First-principles data

When orthorhombic CBrN in Pmmn, no. 59 (external pressure of 6 GPa) is calculated with HSE06+D3, the lowest optical phonon at the zone centre (negative if imaginary) is 83.54 cm⁻¹.
We ran MACE-MPA-0 (machine-learned potential) on hexagonal gold(III) fluoride (AuF3) in P6322, no. 182 and found that its lowest optical phonon at the zone centre (negative if imaginary) is -135.4 cm⁻¹.
We ran bond-order (force field) on hexagonal zinc telluride (ZnTe) in P6422, no. 181 (remark: doubtful: it relaxed to a cell whose proportions differ from the given one's by over 8%) and found that its lowest optical phonon at the zone centre (negative if imaginary) is 35.59 cm⁻¹.
When InB5P6 in R3 is calculated with DFT (PBEsol), the lowest optical phonon at the zone centre (negative if imaginary) is 122.3 cm⁻¹, the mean electronic relative permittivity is 10.95 and the long-wavelength refractive index (mean over directions) is 3.310.
We ran DFT (PBEsol) on rhombohedral Ga2Al3P5 in R3m, no. 160 and found that its lowest optical phonon at the zone centre (negative if imaginary) is 63.79 cm⁻¹, its mean lattice thermal conductivity at 300 K is 42.46 W/(m K), its lattice thermal conductivity across the c axis at 300 K is 50.56 W/(m K) and its mean lattice thermal conductivity at 300 K with a single isotope of each element is 43.57 W/(m K).
We ran DFT (r2SCAN) on tetragonal CsLiMnTe2 in I-4m2, no. 119 (remark: not the ground state) and found that its lowest optical phonon at the zone centre (negative if imaginary) is 49.88 cm⁻¹.
When rhombohedral SrThCl6 in R-3, no. 148 is calculated with DFT (PBEsol), the lowest optical phonon at the zone centre (negative if imaginary) is 48.02 cm⁻¹, the mean electronic relative permittivity is 2.951, the long-wavelength refractive index (mean over directions) is 1.718 and the birefringence (extraordinary less ordinary index) is 0.012.
We ran DFT (PBEsol) on tetragonal tin carbide (SnC) in P42/mnm, no. 136 (uniaxially strained by -0.5% along [001]) and found that its lowest optical phonon at the zone centre (negative if imaginary) is 46.01 cm⁻¹.
When A15 Ta3Au in Pm-3n, no. 223 (-1% biaxial strain parallel to (001)) is calculated with DFT (r2SCAN), the lowest optical phonon at the zone centre (negative if imaginary) is 73.02 cm⁻¹.
When trigonal Hf2SSe2Te in P3m1, no. 156 is calculated with rVV10, the lowest optical phonon at the zone centre (negative if imaginary) is 17.43 cm⁻¹.
We ran DFT (PBEsol) on Ag2ZnGeS3Te in Cm and found that its lowest optical phonon at the zone centre (negative if imaginary) is 43.14 cm⁻¹.
We ran DFT (PBEsol) on monoclinic In2Ga2AsP2Sb in P2, no. 3 (external pressure of 1.5 GPa) and found that its lowest optical phonon at the zone centre (negative if imaginary) is 48.62 cm⁻¹.
We ran DFT (r2SCAN) on Mo2InSn3 in Fmm2 and found that its lowest optical phonon at the zone centre (negative if imaginary) is 96.79 cm⁻¹.
We ran DFT (r2SCAN) on monoclinic CaAu2GeS2Se2 in C2, no. 5 and found that its lowest optical phonon at the zone centre (negative if imaginary) is 31.22 cm⁻¹, its mean electronic relative permittivity is 6.189 and its long-wavelength refractive index (mean over directions) is 2.488.
Measurements on MgSb2O6 (bystromite, P42/mnm) find a refractive index of 1.885 (at 589 nm). We ran DFT (r2SCAN) on monoclinic magnesium antimonate (MgSb2O6) in C2/m, no. 12 and found that its lowest optical phonon at the zone centre (negative if imaginary) is -64.80 cm⁻¹, its mean electronic relative permittivity is 3.714 and its long-wavelength refractive index (mean over directions) is 1.927.
We ran SevenNet-0 (machine-learned potential) on tetragonal ZrZnPb2 in P4/mmm, no. 123 (external pressure of 1.5 GPa) and found that its lowest optical phonon at the zone centre (negative if imaginary) is 18.67 cm⁻¹.